{"formula": "Cd6Be2Se5Te3", "sg": "P3m1", "xc": "DFT (r2SCAN)", "volumetric mass density [g cm⁻³]": 5.416, "mean NN distance [angstrom]": 2.546, "lattice parameter along the a axis [angstrom]": 4.274, "unit cell dimension c [angstrom]": 28.49, "average of the 4 shortest interatomic distances from the Be site [angstrom]": 2.475}
{"formula": "rock-salt NaCl", "sg": "Fm-3m", "case": "+1.5% biaxial strain in the (110) plane", "xc": "DFT (PBEsol)", "volumetric mass density [g cm⁻³]": 2.156, "mean NN distance [angstrom]": 2.812, "minimum distance from Na to its nearest neighbors [angstrom]": 2.812, "maximum first-shell Na–neighbour separation r_max [angstrom]": 2.847, "strain perpendicular to the (110) plane [%]": -1.040, "expt.": "unstrained NaCl (halite, Fm-3m): density = 2.163 g/cm³ (at STP)"}
{"formula": "Cs4RbKP2", "sg": "P-6m2", "xc": "hybrid DFT (HSE06)", "volumetric mass density [g cm⁻³]": 3.437, "mean NN distance [angstrom]": 3.605, "lattice parameter along the a axis [angstrom]": 5.943, "unit cell dimension c [angstrom]": 11.34, "average of the 11 shortest interatomic distances from the P site [angstrom]": 3.760}
{"formula": "Hf3C2", "sg": "P4/mbm", "xc": "DFT (r2SCAN)", "volumetric mass density [g cm⁻³]": 13.68, "mean NN distance [angstrom]": 2.361, "lattice parameter along the a axis [angstrom]": 6.420, "unit cell dimension c [angstrom]": 3.296, "d_avg (C site to first-shell neighbours) [angstrom]": 2.346}
{"formula": "LaAu4Cd3", "sg": "P4/mmm", "xc": "DFT (r2SCAN)", "volumetric mass density [g cm⁻³]": 11.20, "mean NN distance [angstrom]": 2.791, "lattice parameter along the a axis [angstrom]": 5.187, "unit cell dimension c [angstrom]": 6.967, "d_avg (Cd site to first-shell neighbours) [angstrom]": 2.816}
{"formula": "TaMoCo6", "sg": "P-6m2", "xc": "DFT (r2SCAN)", "volumetric mass density [g cm⁻³]": 11.47, "mean NN distance [angstrom]": 2.459, "lattice parameter along the a axis [angstrom]": 5.085, "unit cell dimension c [angstrom]": 4.077, "average of the 12 shortest interatomic distances from the Ta site [angstrom]": 2.552}
{"formula": "In2Ga2Te3S", "sg": "Cmcm", "xc": "DFT (r2SCAN)", "volumetric mass density [g cm⁻³]": 5.551, "mean NN distance [angstrom]": 2.643, "lattice parameter along the a axis [angstrom]": 6.617, "lattice constant b [angstrom]": 12.01, "unit cell dimension c [angstrom]": 11.80}
{"formula": "ScNbCoSi2", "sg": "C2/m", "xc": "DFT (r2SCAN)", "volumetric mass density [g cm⁻³]": 5.663, "mean NN distance [angstrom]": 2.409, "lattice parameter along the a axis [angstrom]": 9.555, "lattice constant b [angstrom]": 3.875, "unit cell dimension c [angstrom]": 9.160, "angle β between the conventional lattice vectors a and c [°]": 119.0}
{"formula": "Ca2ScCu4Ge3", "sg": "P-4m2", "xc": "DFT (r2SCAN)", "volumetric mass density [g cm⁻³]": 5.513, "mean NN distance [angstrom]": 2.588, "lattice parameter along the a axis [angstrom]": 4.072, "unit cell dimension c [angstrom]": 10.85, "d_avg (Cu site to first-shell neighbours) [angstrom]": 2.524}
{"formula": "YNiGe", "sg": "P6_3/mmc", "xc": "DFT (PBEsol)", "volumetric mass density [g cm⁻³]": 6.900, "mean NN distance [angstrom]": 2.592, "lattice parameter along the a axis [angstrom]": 4.150, "unit cell dimension c [angstrom]": 7.106, "average of the 12 shortest interatomic distances from the Y site [angstrom]": 2.983}
{"formula": "MnSe", "sg": "Cmcm", "xc": "DFT (r2SCAN)", "remark": "not the ground state", "volumetric mass density [g cm⁻³]": 5.378, "mean NN distance [angstrom]": 2.744, "lattice parameter along the a axis [angstrom]": 3.863, "lattice constant b [angstrom]": 6.686, "unit cell dimension c [angstrom]": 6.404, "average of the 8 shortest interatomic distances from the Mn site [angstrom]": 2.859, "expt.": "MnSe (cubic, Fm-3m): density = 5.59 g/cm³ (288 K)"}
{"formula": "Pb4Te2SSe", "sg": "Cm", "xc": "DFT (PBEsol)", "volumetric mass density [g cm⁻³]": 6.772, "mean NN distance [angstrom]": 2.960, "lattice parameter along the a axis [angstrom]": 15.87, "lattice constant b [angstrom]": 4.794, "unit cell dimension c [angstrom]": 9.787, "angle β between the conventional lattice vectors a and c [°]": 128.1}
{"formula": "Mo2CrTiN4", "sg": "P-3m1", "xc": "DFT (r2SCAN)", "volumetric mass density [g cm⁻³]": 7.641, "mean NN distance [angstrom]": 2.116, "lattice parameter along the a axis [angstrom]": 2.835, "unit cell dimension c [angstrom]": 10.86, "average of the 6 shortest interatomic distances from the Ti site [angstrom]": 2.158}
{"formula": "Hg2Pb3SnS6", "sg": "P3m1", "xc": "DFT (PBEsol)", "volumetric mass density [g cm⁻³]": 7.876, "mean NN distance [angstrom]": 2.842, "lattice parameter along the a axis [angstrom]": 4.062, "unit cell dimension c [angstrom]": 19.68, "average of the 6 shortest interatomic distances from the Hg site [angstrom]": 2.782}
{"formula": "Zr3Ru2Si4", "sg": "C2/m", "xc": "DFT (r2SCAN)", "volumetric mass density [g cm⁻³]": 6.603, "mean NN distance [angstrom]": 2.484, "lattice parameter along the a axis [angstrom]": 10.17, "lattice constant b [angstrom]": 4.019, "unit cell dimension c [angstrom]": 7.714, "angle β between the conventional lattice vectors a and c [°]": 110.3}
{"formula": "Pt3Fe3Cu2", "sg": "Cmmm", "xc": "DFT (r2SCAN)", "volumetric mass density [g cm⁻³]": 13.67, "mean NN distance [angstrom]": 2.598, "lattice parameter along the a axis [angstrom]": 7.153, "lattice constant b [angstrom]": 7.859, "unit cell dimension c [angstrom]": 3.803, "average of the 12 shortest interatomic distances from the Pt site [angstrom]": 2.676}
{"formula": "β-cristobalite-type GeO2", "sg": "I-42d", "xc": "DFT (PBEsol)", "volumetric mass density [g cm⁻³]": 3.594, "mean NN distance [angstrom]": 1.754, "lattice parameter along the a axis [angstrom]": 5.078, "unit cell dimension c [angstrom]": 7.498, "average of the 4 shortest interatomic distances from the Ge site [angstrom]": 1.754, "expt.": "GeO2 (rutile, P42/mnm): density = 6.2777 g/cm³ (298 K, X-ray density)"}
{"formula": "NiRuGe2", "sg": "P2_1/m", "xc": "DFT (r2SCAN)", "volumetric mass density [g cm⁻³]": 9.240, "mean NN distance [angstrom]": 2.438, "lattice parameter along the a axis [angstrom]": 5.026, "lattice constant b [angstrom]": 3.077, "unit cell dimension c [angstrom]": 7.090, "angle β between the conventional lattice vectors a and c [°]": 90.96}
{"formula": "Ba5LiZn4", "sg": "P4/mmm", "xc": "DFT (r2SCAN)", "volumetric mass density [g cm⁻³]": 4.439, "mean NN distance [angstrom]": 3.545, "lattice parameter along the a axis [angstrom]": 4.094, "unit cell dimension c [angstrom]": 21.32, "average of the 8 shortest interatomic distances from the Li site [angstrom]": 3.871}
{"formula": "Sr2NiO2ClI", "sg": "I4mm", "xc": "DFT (r2SCAN)", "volumetric mass density [g cm⁻³]": 4.898, "mean NN distance [angstrom]": 2.487, "lattice parameter along the a axis [angstrom]": 3.947, "unit cell dimension c [angstrom]": 18.64, "average of the 4 shortest interatomic distances from the Ni site [angstrom]": 1.974}
{"formula": "rhombohedral S", "case": "-1.5% (11-20) biaxial strain", "xc": "HSE06+D3", "volumetric mass density [g cm⁻³]": 2.097, "mean NN distance [angstrom]": 2.043, "minimum distance from S to its nearest neighbors [angstrom]": 2.043, "maximum first-shell S–neighbour separation r_max [angstrom]": 2.045, "expt.": "unstrained S (epsilon rhombohedral (S6 rings), R-3): density = 2.14 g/cm³"}
{"formula": "HgMgSeTe", "sg": "R3m", "xc": "DFT (PBEsol)", "volumetric mass density [g cm⁻³]": 5.805, "mean NN distance [angstrom]": 2.646, "lattice parameter along the a axis [angstrom]": 4.453, "unit cell dimension c [angstrom]": 21.56, "average of the 4 shortest interatomic distances from the Mg site [angstrom]": 2.706}
{"formula": "LaMgGeI", "sg": "R-3m", "xc": "r2SCAN+D3(BJ)", "volumetric mass density [g cm⁻³]": 4.806, "mean NN distance [angstrom]": 2.959, "lattice parameter along the a axis [angstrom]": 4.472, "unit cell dimension c [angstrom]": 43.42, "average of the 4 shortest interatomic distances from the Mg site [angstrom]": 2.750}
{"formula": "CoCu3Ni3", "sg": "Imm2", "xc": "DFT (PBEsol)", "volumetric mass density [g cm⁻³]": 9.389, "mean NN distance [angstrom]": 2.433, "lattice parameter along the a axis [angstrom]": 2.465, "lattice constant b [angstrom]": 3.520, "unit cell dimension c [angstrom]": 17.36, "d_avg (Cu site to first-shell neighbours) [angstrom]": 2.484}
{"formula": "Rb2NaTa3S9", "sg": "P-3m1", "xc": "DFT (r2SCAN)", "volumetric mass density [g cm⁻³]": 4.979, "mean NN distance [angstrom]": 2.623, "lattice parameter along the a axis [angstrom]": 6.858, "unit cell dimension c [angstrom]": 8.396, "average of the 2 shortest interatomic distances from the S site [angstrom]": 2.424}
{"formula": "Cs2RhI5", "sg": "P4/mmm", "xc": "DFT (r2SCAN)", "volumetric mass density [g cm⁻³]": 4.535, "mean NN distance [angstrom]": 3.036, "lattice parameter along the a axis [angstrom]": 8.119, "unit cell dimension c [angstrom]": 5.573, "d_avg (I site to first-shell neighbours) [angstrom]": 2.728}
{"formula": "SiSe", "sg": "Fm-3m", "xc": "r2SCAN+rVV10", "volumetric mass density [g cm⁻³]": 4.452, "mean NN distance [angstrom]": 2.713, "lattice parameter along the a axis [angstrom]": 5.426, "smallest separation between any silicon atom and another atom [angstrom]": 2.713}
{"formula": "B2 RhAl", "case": "+2% (110) biaxial strain", "xc": "DFT (r2SCAN)", "volumetric mass density [g cm⁻³]": 7.974, "mean NN distance [angstrom]": 2.570, "minimum distance from Al to its nearest neighbors [angstrom]": 2.570, "maximum first-shell Al–neighbour separation r_max [angstrom]": 2.630, "strain perpendicular to the (110) plane [%]": -1.524, "expt.": "unstrained RhAl (Pm-3m): density = 8.1 g/cm³ (X-ray)"}
{"formula": "LaPd3Ge", "sg": "Imma", "xc": "DFT (r2SCAN)", "volumetric mass density [g cm⁻³]": 8.784, "mean NN distance [angstrom]": 2.624, "lattice parameter along the a axis [angstrom]": 5.482, "lattice constant b [angstrom]": 8.768, "unit cell dimension c [angstrom]": 8.351, "average of the 15 shortest interatomic distances from the La site [angstrom]": 3.342}
{"formula": "SrCaCuP2", "sg": "Cmc2_1", "xc": "DFT (r2SCAN)", "volumetric mass density [g cm⁻³]": 3.714, "mean NN distance [angstrom]": 2.601, "lattice parameter along the a axis [angstrom]": 4.127, "lattice constant b [angstrom]": 15.77, "unit cell dimension c [angstrom]": 6.958, "average of the 4 shortest interatomic distances from the Cu site [angstrom]": 2.443}
{"formula": "MgS", "sg": "P3m1", "xc": "hybrid DFT (HSE06)", "volumetric mass density [g cm⁻³]": 2.069, "mean NN distance [angstrom]": 2.448, "lattice parameter along the a axis [angstrom]": 4.003, "unit cell dimension c [angstrom]": 32.59, "average of the 4 shortest interatomic distances from the Mg site [angstrom]": 2.449, "expt.": "MgS (Fm-3m): density = 2.66 g/cm³ (calculated from X-ray cell)"}
{"formula": "full-Heusler MnIr2Si", "xc": "DFT (r2SCAN)", "volumetric mass density [g cm⁻³]": 14.42, "mean NN distance [angstrom]": 2.595, "lattice parameter along the a axis [angstrom]": 5.994, "average of the 8 shortest interatomic distances from the Ir site [angstrom]": 2.595}